Computed values

Task: estimate the r2SCAN result for the (001) surface plane of Al2 Ir1 La1 in Cmcm, no. 63 (14.6 Å film).
Answer: electron work function 3.8 eV

Q: What does r2SCAN give for the (100) surface plane of Ge2 Pd2 Th1 in I4/mmm, no. 139 (8.5 Å film)?
A: The electron work function is 4.2 eV.

Task: estimate the LDA result for the (100) surface plane of Cu1 P1 Si1 Zr1 in P4/nmm, no. 129 (3.6 Å film).
Answer: electron work function 4.8 eV

Task: estimate the TASK result for the (001) surface plane of beta-platinum dioxide (6.3 Å film).
Answer: electron work function 5.4 eV